Computed values

We ran HSE on ordered Ga$_{0.25}$Al$_{0.75}$Sb$_{0.75}$As$_{0.25}$ [Pmm2] and found that its bulk modulus B is 59 GPa.

When Heusler FeCo2Ge [Fm-3m] is calculated with HISS, the electronic DOS in a window of about ±0.2 eV centered on the Fermi energy is 0.112 states/eV per atom, the electron spin polarization in an energy window around E$_F$ is 90.49 % and the highest spin moment of any atom is 3.360 μB.

We ran DFT-LDA on Cd$_3$MnSe$_4$ [R3m] (remark: not the ground state) and found that its highest spin moment of any atom is 4.689 μB.

We ran r²SCAN on Cu$_4$As [I4/m] (under uniaxial strain of +1.2% in the [110] direction) and found that its unit-cell parameter c is 3.684 Å, its crystallographic density D$_x$ is 8.715 g/cm^3, its ⟨d$_{NN}$⟩ is 2.548 Å, its distance from arsenic to the closest atom in its first coordination shell is 2.553 Å, its maximum first-shell As–neighbour separation r$_{max}$ is 2.653 Å and its mean transverse strain ε$_{trans}$ is -0.453 %.

When NaLi2Zr3Rh3Sn3 [Imm2] (at 12 GPa) is calculated with HSE, the theoretical minimum vertical band gap is 1.989 eV.

We ran PET-MAD-S 1.6 (machine-learned potential) on AgScIrPt [F-43m] (remark: doubtful: the cell is unstable against strain in DFT) and found that its elastic stiffness constant C$_{11}$ is 133.2 GPa, its elastic stiffness constant C$_{12}$ is 174.4 GPa and its elastic stiffness constant C$_{44}$ is 94.51 GPa.

When La$_3$AlO [Pm-3m] is calculated with AM05 (remark: doubtful), the electronic DOS in a window of about ±0.2 eV centered on the Fermi energy is 0.612 states/eV per atom.

We ran GGA-PBEsol on Ti$_3$WNi$_2$ [P4/mmm] and found that its volume per atom is 14.0 Å3/atom.

When K$_2$SrMgBi$_2$ [P-4m2] is calculated with GGA-PBEsol, the volume per atom is 38.3 Å3/atom.

We ran rev-vdW-DF2 on ordered TiPtGe$_{0.75}$Si$_{0.25}$ [Amm2] (remark: doubtful: it includes the strain energy of another functional's geometry) and found that its ΔH$_f$ is -0.87 eV/atom.

When GaTaO$_4$ (gallium tantalate) [Cmmm] (under uniaxial strain of +1% in the [100] direction) is calculated with r²SCAN, the softest optical mode frequency at q = 0 (negative if unstable) is 102.7 cm-1, the average lattice thermal conductivity at room temperature is 18.00 W/(m·K) and the Tr(κ$_L$)/3 at room temperature with zero isotopic mass variance is 18.05 W/(m·K).

We ran GGA-PBEsol on BeMn3S4 [Cm] and found that its volume per atom is 17.7 Å3/atom.